Ag₂BeSiTe₄ (I-4, no. 82) by derived from a search for surface states (r²SCAN+rVV10) => bulk bandgap retention at the surface with a semilocal functional 40 %
V₄SiC₂ (Cmcm, no. 63), (130) slab by r²SCAN => work function Φ 4.47 eV